First-principles data

At the harmonic transition-state theory on r²SCAN+rVV10//rev-vdW-DF2 level, *CH$_{3}$CH(CH$_{3}$)OH → *CH$_{3}$CH(CH$_{2}$)OH + *H on Ru(0001) predosed with fluorine to 11.8 atoms nm⁻² (simulation cell of 1.02 nm² in the surface plane) (remark: the same calculation in rev-vdW-DF2 missed its lab check on clean surfaces' barriers; the barrier may be too high, as the path starts above the reactants' lowest state; any barrier to entering the layer is left out; may be too fast, as any rise to the separated fragments isn't counted) shows a log10 of the unblocked reaction probability per gas-surface encounter at 300 °C (no blocking by the layer) of -2.5.